crystal	symmetry	method	result
Sn₃Th₅	P6₃/mcm	r2SCAN meta-GGA	modulus of rigidity (G) 38.1 GPa; E-modulus 97.9 GPa; lateral contraction ratio ν 0.29; mass density 10.1 g cm⁻³; bulk modulus of elasticity 75.7 GPa; universal anisotropy index A^U 0.23
Ga₂RhSr	Cmcm	r2SCAN meta-GGA	free-carrier plasma frequency 4.72 eV; root-mean-square Fermi velocity 6.31 ×10⁵ m/s; resistivity–mean free path product (ρλ) 14.9 ×10⁻¹⁶ Ω m²; lowest Drude plasma frequency 3.18 eV; plasma frequency along the direction where it is highest 5.45 eV; figure of merit ρλ along the optimal transport axis 11.5 ×10⁻¹⁶ Ω m²
CoPd₂Pt₈	C2/m	r2SCAN meta-GGA	free-carrier plasma frequency 4.32 eV; root-mean-square Fermi velocity 2.92 ×10⁵ m/s; resistivity–mean free path product (ρλ) 9.31 ×10⁻¹⁶ Ω m²; lowest Drude plasma frequency 4.02 eV; plasma frequency along the direction where it is highest 4.54 eV; figure of merit ρλ along the optimal transport axis 8.62 ×10⁻¹⁶ Ω m²
Au₂Cl₆Pu	C2/c	HSE06 hybrid DFT	computed direct band gap 0.34 eV
cubic perovskite barium plutonate	-	r2SCAN meta-GGA	density of states effective mass for electrons 5.0 m_e; conduction band effective density of states N_c at 300 K 2.8e+20 cm⁻³; gap to the next-higher conduction band in the same spin channel 0.00 eV; separation of the two highest valence bands in the VBM spin channel 0.25 eV
Sr2Pd3AgAl4	P-4m2	r2SCAN meta-GGA	N_4d(E_F) of Sr in states/(eV·Sr atom) 0.58; N_4d(E_F) of Pd in states/(eV·Pd atom) 0.21; N_4d(E_F) of Ag in states/(eV·Ag atom) 0.070; N_3p(E_F) of Al in states/(eV·Al atom) 0.65
MoNa₃O₈P₂	P3̄m1	r²SCAN+U	effective mass of holes in the a–b plane 1.9 m_e
Ca2Rh2Ge	Fdd2	r2SCAN meta-GGA	worst-axis resistivity scaling figure of merit ρ_0 × λ 42.1 ×10⁻¹⁶ Ω m²
Li(NH3)At	P21	r²SCAN+rVV10	magnitude of C_Q(N) 3.57 MHz; highest zero-field quadrupole resonance frequency of the N nuclei 2.69 MHz; electric field gradient (EFG) V_zz at astatine nuclei -8.59 ×10²¹ V/m²; η_Q(At) 0.48
YPt3	P63/mmc	r2SCAN meta-GGA	reflectivity (450 nm) 60 %; reflectivity (550 nm) 52 %; reflectivity (633 nm) 49 %; reflectivity (650 nm) 47 %
CoRhTa₄	P4/mcc	r2SCAN meta-GGA	reflectivity (450 nm) 55 %; reflectivity (550 nm) 58 %; reflectivity (633 nm) 61 %; reflectivity (650 nm) 62 %
dimolybdenum carbide	Pnnm	r2SCAN meta-GGA	electric field gradient (EFG) V_zz at molybdenum nuclei -5.48 ×10²¹ V/m²; η_Q(Mo) 0.42; magnitude of C_Q(Mo) 2.91 MHz; highest zero-field quadrupole resonance frequency of the Mo nuclei 0.846 MHz; electric field gradient (EFG) V_zz at carbon nuclei -0.46 ×10²¹ V/m²; η_Q(C) 0.14
La8SbP3Te4	R-3m	r²SCAN+rVV10	free-carrier plasma frequency 2.87 eV; root-mean-square Fermi velocity 5.04 ×10⁵ m/s; resistivity–mean free path product (ρλ) 31.9 ×10⁻¹⁶ Ω m²; lowest Drude plasma frequency 2.34 eV; plasma frequency along the direction where it is highest 3.10 eV; figure of merit ρλ along the optimal transport axis 27.7 ×10⁻¹⁶ Ω m²
GaMnPtV	F4̄3m	r2SCAN meta-GGA	DOS at E_F 0.33 per eV per atom
F₅Fe₃O	Pmn2₁	r²SCAN+U	formation energy from the elements -2.38 eV/atom
Ge₄La₂NiZn₃	P4̄m2	r2SCAN meta-GGA	electric field gradient (EFG) V_zz at lanthanum nuclei -2.77 ×10²¹ V/m²; η_Q(La) 0.88; magnitude of C_Q(La) 13.8 MHz; highest zero-field quadrupole resonance frequency of the La nuclei 2.72 MHz; electric field gradient (EFG) V_zz at nickel nuclei -0.65 ×10²¹ V/m²; η_Q(Ni) 0.00